Calculated properties

Within PBEsol on r²SCAN geometries, Zn on Ti's site in amorphous Ti47N33O20 (mean over sites) (remark: not checked against measurements; a learned potential made the glass) is found to have a substitution energy (against bulk Zn and bulk Ti) of 3.66 eV.
Within r²SCAN, a Zn atom (bonded to 5 O at 1.99 to 2.27 Å) (the lower in coupling of 2 such) in In-Ga-Zn oxide (amorphous, 5:1:6 metal atomic ratio) (quenched structure 6, no defects) (remark: such values missed their lab check; a learned potential made the glass) is found to have a quadrupole coupling C_Q of ⁶⁷Zn of 13.0 MHz and a field-gradient asymmetry η of 0.69.
Within r²SCAN, an O atom (bonded to 2 Ga and 1 Zn; 3.91 Å from the defect) at interstitial H (charge -1; as H on metal; nearest metals Ga at 1.6 Å, Zn at 1.8 Å, Ga at 2.8 Å, Ga at 2.9 Å and Ga at 3.0 Å) in In-Ga-Zn oxide (amorphous, 1:4:1 metal atomic ratio) (remark: such values missed their lab check; a learned potential made the glass; usually not the lowest form at this charge) is found to have a quadrupole coupling C_Q of ¹⁷O of 5.92 MHz and a field-gradient asymmetry η of 0.21.
Within rev-vdW-DF2, Mo(PF3)2 adspecies on the Si termination of Mo5Si3(110) (remark: this method missed its lab check) is found to have a formation energy (against Mo(s), HF(g), PH3(g) and H2(g)) of -4.33 eV.
The reaction HF(g) → HF(surface, split or whole) on HF-adsorbed β-Si3N4(0001) (rearranged, initially clean, 1.3 molecules/nm²) (in-plane supercell area: 1.50 nm2) was studied in RPA@PBEsol//r²SCAN+rVV10 (remark: not checked against measurements; its edge-sharing tetrahedra may be unusually reactive), where its mean reaction energy (from zero up to this coverage) equals -4.14 eV.
Within rev-vdW-DF2, substitutional Ir on the Si site 2.8 Å below the Si/Ti-terminated C54-TiSi2(131) surface (c > b > a cell setting, Ir does not stay on the site when relaxed) is found to have a height of Ir above the clean surface's top atoms of -1.79 Å, a displacement of Ir from the lattice site of 1.21 Å, a distance from Ir to the nearest Si of 2.48 Å, a distance from Ir to the nearest Ti of 2.57 Å, a Bader charge of Ir of -1.54 e and a largest displacement of a host atom of 1.16 Å.
The band of the scissor of NH2 bonded to Hf (mixed with the scissor of NH2 bonded to Al; 3 modes per cell) at the reacting site before the step N-H* + N-Hf(NH2)3* → (N)2Hf(NH2)2* + NH3 (earlier: HfCl4 binds at N-H and loses Cl as HCl, then NH3 replaces the grafted group's Cl with NH2, releasing HCl (three times)) on AlN(10-10), with one NH2 on each top Al and one H on each top N (0.9 nm² cell) was studied in r²SCAN+rVV10, where its harmonic wavenumber (intensity-weighted mean) equals 1543 cm-1 and its harmonic wavenumber with D in place of H equals 1144 cm-1.
a single Pb adatom on monolayer WS2 was studied in r²SCAN+rVV10 (remark: this method missed its lab check on metal adatoms), where its adsorption energy from the free atom (negative if bound) equals -0.947 eV.
Within rev-vdW-DF2, zinc-assisted abstraction MoF5* + Zn* → MoF4* + ZnF* on Mo(110) precovered with 14.3 Zn per nm² (periodic surface cell of 1.12 square nanometres) (remark: this method missed its lab check on clean surfaces' barriers; the saddle has no imaginary mode on a rigid slab; the barrier may be too low, as DFT didn't follow the whole path; a lower minimum lies just before the saddle; DFT didn't follow the whole path; the top lies below the separated reactants or products) is found to have an activation barrier from the separately adsorbed reactants of -0.05 eV.
Within r²SCAN+rVV10 with HSE06 band edges, a Nb dopant on a Ga site in tetragonal ordered Ga0.5Al0.5Sb [P-4m2] (chemically ordered alloy, elemental reservoirs (Δμ_i = 0 for all species)) (remark: not checked against measurements) is found to have a formation energy with Fermi level in mid gap of 2.10 eV and a most stable charge with Fermi level in mid gap of 0.00 e.
A neutral Te atom on Si's site in adsorbate-free P-terminated Si(001) surface with 2×1 periodicity (2.36 nm² simulation cell) was studied in RPBE//r²SCAN+rVV10 (remark: r2SCAN+rVV10 missed its lab check), where its segregation energy from the ninth atomic layer to the second atomic layer (negative if favourable) equals -1.21 eV, its segregation energy from the ninth atomic layer to the third atomic layer (between the dimer rows) (negative if favourable) equals -0.31 eV, its segregation energy from the ninth atomic layer to the third atomic layer (under a dimer row) (negative if favourable) equals -0.07 eV, its segregation energy from the ninth atomic layer to the fourth atomic layer (under a dimer row) (negative if favourable) equals 0.33 eV and its segregation energy from the ninth atomic layer to the sixth atomic layer (negative if favourable) equals -0.01 eV.
Within LAK with a full core hole on r²SCAN geometries, an O atom (neighbours Ga at 1.80 Å (which has 4 O), Ga at 1.86 Å (4 O), Ga at 2.27 Å (4 O); 2.59 Å from the defect) at an O vacancy (charge 0; the missing O was bonded to 2 In and 1 Ga; nearest metals Ga at 1.4 Å, In at 2.0 Å, In at 2.0 Å, Ga at 3.1 Å and Zn at 3.1 Å) in underdense amorphous InGaZnO4 of density 4.75 g/cm³ (broadening of 1 eV, energy axis shifted so the ZnO peak matches experiment) (remark: not checked against measurements; a learned potential made the glass) is found to have a peak cross-section of the O K-edge absorption (1st of 2 peaks) of 0.91 Mb and a peak cross-section of the O K-edge absorption (2nd of 2 peaks) of 0.86 Mb.
The Ga-Zn pair (Ga_In–Zn_In) in bixbyite In2O3 [Ia-3] (charge 0, spin 1/2, on the In site with 6 O at a mean 2.18 Å and the In site with 6 O at a mean 2.19 Å, about C1 symmetry, nucleus: O with 1 Ga at 1.97 Å and 2 In at 2.20 to 2.23 Å, 2.74 Å from the atom with the most spin) was studied in r²SCAN on HSE06 geometries (remark: a lower, rearranged state exists), where its quadrupole coupling eQVzz/h of ¹⁷O equals -2.43 MHz and its net spin on the atom (in its Voronoi cell) equals 0.068 electrons.
the wet-etch step in which water cleaves the Ge-O bond of GeF3-OSi(OH)3 (cluster model of Ge silicate) (pure water, 3 explicit water molecules added, via the associative pathway) was studied in r²SCAN-D4/SMD//B3LYP-D4 (remark: this method missed its lab check), where its Gibbs energy barrier at 25 °C (largest rise from the reactants or any minimum reached first) equals 44.4 kJ/mol and its log10 of the Eyring rate per bond in s⁻¹ (25 °C, in pure water) equals 5.0.
cubic BN (F-43m) doped with Se on 1.56% of the N sites (1.3×10²¹ cm⁻³) (neutral dopants arranged periodically, fixed undoped r2SCAN cell, without spin-orbit interaction) was studied in TASK on r²SCAN geometries (remark: not checked against measurements), where its number of free electrons per dopant equals 1.
Within HSE, Al2SiO5/GaN(0001) interface with a nearby oxygen vacancy (2.4 Å into the amorphous Al2SiO5 from interface 1, the Ga face, (0001), of GaN against Al2SiO5, total charge 0, reaction: Si-Si + H2 → Si-H + H-Si) (remark: one path at one site in one model; not checked against measurements) is found to have an energy of the transition state relative to the neutral site alone and H2 in the gas of 1.83 eV and an energy of the final state relative to the neutral site alone and H2 in the gas of -0.84 eV.